Computed values

tetragonal V2NbSi [P42/mmc, no. 131] was studied in isotropic Eliashberg theory in r2SCAN, where its superconducting temperature by isotropic Eliashberg theory equals 16.8 K.
Within isotropic Eliashberg theory in r2SCAN, V2Zn [Fmmm] (spin-orbit: if heavy) is found to have a superconducting temperature by isotropic Eliashberg theory of 2.0 K.
Within isotropic Eliashberg theory in r2SCAN, orthorhombic Nb2ZrGe6 [C222, no. 21] is found to have a superconducting temperature by isotropic Eliashberg theory of 0.0 K.
Within isotropic Eliashberg theory in r2SCAN, Ba5O4 [Immm] (spin-orbit: if heavy) is found to have a superconducting temperature by isotropic Eliashberg theory of 0.2 K.
Within isotropic Eliashberg theory in r2SCAN, trigonal Mg4B4O [P-3m1, no. 164] (spin-orbit: if heavy) is found to have a superconducting temperature by isotropic Eliashberg theory of 9.2 K.
Within isotropic Eliashberg theory in r2SCAN, rhombohedral ScV2MoC3H [R3m, no. 160] (spin-orbit: if heavy) is found to have a superconducting temperature by isotropic Eliashberg theory of 18.1 K.
Within Eliashberg theory (on r2SCAN's linear response, with PBEsol's spin-orbit correction), cubic PtP3 [Im-3, no. 204] (spin-orbit: if heavy) is found to have a superconducting temperature by isotropic Eliashberg theory of 6.6 K, a superconducting temperature by anisotropic Eliashberg theory in r2SCAN, with any correction for spin-orbit coupling of 7.9 K, an electron-phonon coupling λ of 0.66, a logarithmic mean energy of the phonons that couple in r2SCAN, with any correction for spin-orbit coupling of 28.7 meV, a Sommerfeld coefficient γ in r2SCAN, with any correction for spin-orbit coupling of 7.21 mJ/(mol K²) and a London penetration depth without defects in r2SCAN, with any correction for spin-orbit coupling of 104 nm.
orthorhombic ZnTi3O [Cmcm, no. 63] was studied in isotropic Eliashberg theory in r2SCAN, where its superconducting temperature by isotropic Eliashberg theory equals 0.6 K.
Within isotropic Eliashberg theory in r2SCAN, cubic molybdenum [Im-3m, no. 229] is found to have a superconducting temperature by isotropic Eliashberg theory of 0.7 K. When Mo (Im-3m) is measured, the superconducting temperature is 0.92 K (crystalline).
monoclinic Y6N5 [C2/m, no. 12] was studied in isotropic Eliashberg theory in r2SCAN, where its superconducting temperature by isotropic Eliashberg theory equals 0.0 K.
cubic Nb6SiSb [F4132, no. 210] was studied in isotropic Eliashberg theory in r2SCAN, where its superconducting temperature by isotropic Eliashberg theory equals 8.4 K.
trigonal VTaTiC3 [P3m1, no. 156] (spin-orbit: if heavy) was studied in Eliashberg theory (on r2SCAN's linear response, with PBEsol's spin-orbit correction), where its superconducting temperature by isotropic Eliashberg theory equals 8.3 K, its superconducting temperature by anisotropic Eliashberg theory in r2SCAN, with any correction for spin-orbit coupling equals 8.0 K, its electron-phonon coupling λ equals 0.72, its logarithmic mean energy of the phonons that couple in r2SCAN, with any correction for spin-orbit coupling equals 27.9 meV, its Sommerfeld coefficient γ in r2SCAN, with any correction for spin-orbit coupling equals 7.41 mJ/(mol K²) and its London penetration depth without defects equals 57 nm.
trigonal GaCoTe3 [P-3m1, no. 164] (spin-orbit: if heavy) was studied in Eliashberg theory (on r2SCAN's linear response, with PBEsol's spin-orbit correction), where its superconducting temperature by isotropic Eliashberg theory equals 0.2 K, its superconducting temperature by anisotropic Eliashberg theory in r2SCAN, with any correction for spin-orbit coupling equals 0.2 K, its electron-phonon coupling λ equals 0.41, its logarithmic mean energy of the phonons that couple in r2SCAN, with any correction for spin-orbit coupling equals 10.9 meV, its Sommerfeld coefficient γ in r2SCAN, with any correction for spin-orbit coupling equals 5.10 mJ/(mol K²) and its London penetration depth without defects in r2SCAN, with any correction for spin-orbit coupling equals 101 nm.
orthorhombic BeScB2 [Cmcm, no. 63] was studied in isotropic Eliashberg theory in PBEsol, where its superconducting temperature by isotropic Eliashberg theory equals 0.0 K.
Within isotropic Eliashberg theory in r2SCAN, tetragonal Be2Cu [I4/mmm, no. 139] (spin-orbit: if heavy) is found to have a superconducting temperature by isotropic Eliashberg theory of 0.0 K.
rhombohedral AgSbTe3 [R3m, no. 160] was studied in isotropic Eliashberg theory in PBEsol, where its superconducting temperature by isotropic Eliashberg theory equals 3.2 K.
Within isotropic Eliashberg theory in r2SCAN, LaThRu2As2O2 [P4mm] is found to have a superconducting temperature by isotropic Eliashberg theory of 0.0 K.
Within isotropic Eliashberg theory in r2SCAN, cubic ZrScH6 [Pm-3, no. 200] (spin-orbit: if heavy) is found to have a superconducting temperature by isotropic Eliashberg theory of 10.6 K.
Within isotropic Eliashberg theory in r2SCAN, rhombohedral CuLi [R-3m, no. 166] (spin-orbit: if heavy) is found to have a superconducting temperature by isotropic Eliashberg theory of 0.3 K.
tetragonal SnZn3Sb4 [I-42m, no. 121] (spin-orbit: if heavy) was studied in Eliashberg theory (on r2SCAN's linear response, with PBEsol's spin-orbit correction), where its superconducting temperature by isotropic Eliashberg theory equals 0.3 K, its superconducting temperature by anisotropic Eliashberg theory in r2SCAN, with any correction for spin-orbit coupling equals 0.3 K, its electron-phonon coupling λ equals 0.46, its logarithmic mean energy of the phonons that couple in r2SCAN, with any correction for spin-orbit coupling equals 7.9 meV, its Sommerfeld coefficient γ in r2SCAN, with any correction for spin-orbit coupling equals 11.30 mJ/(mol K²) and its London penetration depth without defects in r2SCAN, with any correction for spin-orbit coupling equals 65 nm.
Sc4S3 [Cmmm] was studied in isotropic Eliashberg theory in r2SCAN, where its superconducting temperature by isotropic Eliashberg theory equals 0.1 K.
Within isotropic Eliashberg theory in PBEsol, La2YMg2 [I4/mmm] is found to have a superconducting temperature by isotropic Eliashberg theory of 3.0 K.
Within isotropic Eliashberg theory in r2SCAN, MoTc4Si3 [C2/m] is found to have a superconducting temperature by isotropic Eliashberg theory of 13.3 K.
Within isotropic Eliashberg theory in r2SCAN, rhombohedral Mg2B2O [R-3m, no. 166] (spin-orbit: if heavy) is found to have a superconducting temperature by isotropic Eliashberg theory of 13.2 K.